Calculated properties

alpha-quartz SiO2 (space group P3221), Tc-on-Si substitution (TcSi), charge +2, spin 1/2, about C2 symmetry, nucleus: O with 1 Si at 1.73 Å and 1 Tc at 1.75 Å, 1.75 Å from the atom with the most spin, mean of 2 alike | DFT-HSE06 | integrated p spin density inside the atomic PAW sphere: 0.041 electrons
yttrium- and gadolinium-doped Pca2_1 HfO2 with the two dopants on 3.12% and 3.12% of the cation sites respectively and 1.56% of the O sites vacant for charge compensation, stress-free, one Hf30YGdO63 SQS, most favourable unconstrained ferroelectric reversal path identified in a cell of 32 f.u. | HSE06 on r²SCAN+rVV10 geometries (remark: not checked against measurements) | ΔEsw (switching barrier): 62.0 meV per formula unit
low-density non-crystalline InGaZnO4 (mass density 5.24 g/cm³), In atom (bonded to 6 O at 2.13 to 2.37 Å), quenched, defect-free, sample ID 8 | DFT-r2SCAN (remark: such values missed their lab check, which had only other elements; a learned potential made the glass) | ¹¹⁵In quadrupolar coupling constant C_Q: 138 MHz | electric-field-gradient (EFG) asymmetry η: 0.63
BuNH2 adsorbed on Si(100)-(2×1), with one OH and one H on each dimer, and every OH on the same side of the row, 0.85 intact molecules per nm² | r²SCAN+rVV10 (remark: not checked against measurements) | adsorption energy, defined as E(adsorbate/surface) − E(surface) − E(free adsorbate): -0.95 eV
the gas-phase dissociative ionization e⁻ + Ru(Me-amd)2(CO)2 → Ru(Me-amd)2(CO)⁺ + CO + 2 e⁻, Me-amd: N,N'-dimethylacetamidinato | B2GP-PLYP-D3(BJ)//ωB97X-D3(BJ) (remark: not checked against measurements) | thermochemical onset at 0 K: 8.40 eV
clean (0001) facet of Ru, RuO4 adsorbed on a full inhibitor layer of benzenethiol (bound by PhSH → C6H5* + S* + ½ H2; 1.9 per nm²), less one molecule per cell,, 1.57 nm² supercell, gas pressure 10 Pa | transition-state theory on r²SCAN+rVV10 (remark: not checked against measurements; with estimated vibrations) | log10 θeq of the intact molecule at 250 °C, neglecting reactions: 0.0
the gas-phase dissociative ionization e⁻ + Mo(cod)(CO)4 → Mo(CO)4 + cod⁺ + 2 e⁻, cod: 1,5-cyclooctadiene | ωB97M-V//ωB97X-D3(BJ) (remark: not checked against measurements) | thermochemical onset at 0 K: 10.89 eV
sp²-bonded amorphous BN, reaction B-N + H2 → B-H + H-N of one molecule with one B-N bond, one bond selected for low TS and product energies, r = 1.51 Å, CN(attacked B) = 3 N, CN(leaving N) = 3 B, angles to the bond at the leaving atom 105° and 135° | r²SCAN on r²SCAN+rVV10 geometries (remark: the same calculation in r2SCAN+rVV10 missed its lab check on reaction energies; the glass is a bond-switching model) | E(product) − E(empty glass) − E(free molecule): -2.47 eV